DFT-r2SCAN predicts that the Zn-H pair (Zn_Sn–H_i) in rutile SnO2 (charge -1) (remark: such values missed their lab check, which had only other elements) has an initial-state chemical shift of the tin 3d binding energy for one atom 2.7 Å from the centre of the defect, referenced to the perfect lattice of -0.25 eV, an initial-state chemical shift of the tin 3d binding energy for one atom 3.1 Å from the centre of the defect, referenced to the perfect lattice of -0.39 eV, an initial-state chemical shift of the tin 3d binding energy for one atom 3.2 Å from the centre of the defect, referenced to the perfect lattice of -0.14 eV, an initial-state chemical shift of the tin 3d binding energy for one atom 3.8 Å from the centre of the defect, referenced to the perfect lattice of -0.69 eV and an initial-state chemical shift of the tin 3d binding energy for one atom 4.5 Å from the centre of the defect, referenced to the perfect lattice of -0.47 eV.